Compound & Space group & Functional & Formation energy from the elements [eV per atom] \\
\hline
BaSr2O3 & Immm & r²SCAN & -2.85 \\
Zr3GeO8 & I-42m & r2SCANh & -3.30 \\
Hf2Co12P7 & P-6, #174 & r²SCAN & -0.70 \\
Zn3TeSe2 & Cc & HSEsol & -0.76 \\
LaZnAl & C2/m, #12 & r²SCAN & -0.48 \\
BaIn2C2 & P-3m1 & r²SCAN & 0.52 \\
NaAgF4 & I4/mcm, #140 & r²SCAN & -1.91 \\
Ba2Zn(PO4)2 & C2/m, #12 & r²SCAN & -2.79 \\
NaYZn2F8 & I422 & r²SCAN & -3.25 \\
CsTb2Ag3Se5 & Cmcm, #63 & r2SCAN+rVV10 & -1.33 \\
CaAu6Bi2 & P3m1 & r²SCAN & -0.28 \\
Rb3(CO3)F & R-3c, #167 & r2SCAN+rVV10 & -2.17 \\
Sr3SnCl8 & I4/mmm & r2SCAN+rVV10 & -2.48 \\
TmVO3 & Pnma, #62 & r²SCAN & -3.36 \\
PtSe & R-3m, #166 & rev-vdW-DF2 & -0.27 \\
Hf2O & Pnnm, #58 & r²SCAN & -1.88 \\
K2NiF4-type Ba2ZrO4 & - & HSE06 & -3.20 \\
Ca4ZnO5 & R-3m & r2SCANh & -2.85 \\
Sr2CoGe2O7 & C2/c, #15 & r2SCAN+U & -2.36 \\
Cd5TeSe4 & P3m1 & r2SCAN+rVV10 & -0.67 \\
Pt2V8O15 & C2/c, #15 & r2SCAN+U & -2.06 \\
Cd4TeSe3 & P-43m & HSE06+D3 & -0.62 \\
ZrSn2O6 & P-31m, #162 & r²SCAN & -2.39 \\
CuAu-ordered Ga2SbAs & P-4m2, #115 & r²SCAN & -0.31 \\